Within PBEsol+SOC, B2 NiMn in Pm-3m (-2% uniaxial strain along [001]) is found to have a DOS within ~0.2 eV of E_F of 0.737 states/eV per atom, a highest spin moment of any atom of 3.418 Bohr magnetons and a maximum absolute site-resolved orbital moment m_orb of 0.045 Bohr magnetons.

La2Rh4CuBi3 in P-4m2 was studied in HISS, where its DOS within ~0.2 eV of E_F equals 0.310 states/eV per atom.

IrPtNiSi3 in Pmm2 was studied in optB88-vdW, where its DOS within ~0.2 eV of E_F equals 0.414 states/eV per atom.

L12 TiNi3 in Pm-3m, #221 was studied in HSE12s (remark: doubtful: the average over energy may be far from the value at the Fermi level itself, and can even change the other way), where its DOS within ~0.2 eV of E_F equals 0.327 states/eV per atom.